{"compound": "second transition state in the aqueous cleavage of the B-O bond of B(OH)2-OSi(OH)3 (a cluster model of borosilicate glass) by F⁻", "system": "no further explicit waters, etchant at 1 mol/L, associative path; at this point: B-O breaks", "method": "B3LYP-D4/C-PCM", "B-O distance (bond to the leaving group) [Å]": 2.506, "magnitude of the imaginary frequency [cm-1]": 90}